Simulation summary

Q: What does DFT (r2SCAN) give for an O atom (bonded to 2 In and 1 Ga; 2.79 Å from the defect) at interstitial H (charge -1; as H on metal; nearest metals Ga at 1.6 Å, In at 2.3 Å, Zn at 2.7 Å, Ga at 3.0 Å and Ga at 3.0 Å) in a-InGaZnO4 (low density, 4.75 g/cc) (remark: not checked against measurements; a learned potential made the glass; usually not the lowest form at this charge; includes a lasting rearrangement of the glass; without the cell's charged background, about 0.2 eV higher per unit of positive charge; with the core hole its sign may differ)?
A: The initial-state O 1s binding energy relative to the average for oxygen in the defect-free film is -0.19 eV and the ΔEB(O 1s, initial state) with respect to the same site in the defect-free cell is -0.40 eV.